{"compound": "amorphous InGaZnO4", "system": "O atom (bonded to 2 In and 2 Ga; 2.86 Å from the defect) (the higher in coupling of 2 such) at an O vacancy holding one H (charge -1; as H on metal; the missing O was bonded to 3 In and 1 Zn; nearest metals Zn at 1.5 Å, Zn at 1.7 Å, Zn at 1.8 Å, Zn at 2.4 Å and Zn at 3.2 Å)", "method": "r2SCAN", "remark": "such values missed their lab check; a learned potential made the glass; metals trap two of the electrons, and in HSE06 such forms are almost never as stable as charge +1; includes a lasting rearrangement of the glass", "quadrupole coupling C_Q of ¹⁷O [MHz]": 2.26, "field-gradient asymmetry η": 0.42}